DFT results

1. Cu3Sc2AlSiSe8 (P-4): AM05 (remark: doubtful: it includes the strain energy of another functional's geometry) Cu3Sc3SiSe8–Cu3Al3SiSe8 mixing energy (P-4 endmembers as reference) 2.445 meV per atom
2. ZrTaIr2 (P4/mmm): r2SCAN meta-GGA enthalpy of formation -0.7 eV atom⁻¹